Task: estimate the r2SCAN result for Cu$_{2}$LaBaO$_{5}$ (P4/mmm).
Answer: compression modulus 137 GPa

Q: What does r2SCAN give for NbTi$_{4}$N (C2/c)?
A: The compression modulus is 149 GPa.

Q: What does r2SCAN give for Ta5Nb4W (P4/mmm)?
A: The compression modulus is 199 GPa.

Q: What does r2SCAN give for Pb$_{2}$ZrTiO$_{6}$ (PZT 50/50) (Cm)?
A: The compression modulus is 117 GPa.
As measured, PbZr0.5Ti0.5O3 (alloy) has a bulk modulus of 76 GPa (ceramic, sample possibly porous).

Task: estimate the r2SCAN+rVV10 result for LaSbS (P4/nmm).
Answer: compression modulus 74 GPa

Q: What does r2SCAN give for Ni$_{4}$LaBaSi$_{2}$ (P$\bar{6}$m2)?
A: The compression modulus is 93 GPa.

Q: What does r2SCAN give for BaGa$_{2}$O$_{4}$ (barium gallate) (Ama2)?
A: The compression modulus is 83 GPa.

Q: What does r2SCAN+U give for Mo$_{2}$Y$_{5}$O$_{12}$ (C2/m)?
A: The compression modulus is 171 GPa.

Q: What does r2SCAN give for Al$_{2}$ZrSc (Pmmm)?
A: The compression modulus is 93 GPa.

Task: estimate the r2SCAN result for MoNbZr$_{2}$C$_{4}$ (R3m).
Answer: compression modulus 277 GPa

Task: estimate the r2SCAN result for Ir$_{2}$Sr$_{2}$O$_{7}$ (Fd$\bar{3}$m).
Answer: compression modulus 172 GPa

Task: estimate the r2SCAN result for HfY$_{4}$N$_{5}$ (I4).
Answer: compression modulus 181 GPa